First-principles data

r2SCAN meta-GGA predicts that Ta on Ru's site in RuAl in Pm-3m (remark: not checked against measurements) has a defect formation energy relative to the lowest-energy Ta site at the Ru-rich limit where a native defect becomes spontaneous of 3.00 eV, a defect formation energy relative to the lowest-energy Ta site at the Al-rich limit where a native defect becomes spontaneous of 1.10 eV and an E_f − E_f,min for Ta sites at mid-range chemical potentials of 2.05 eV.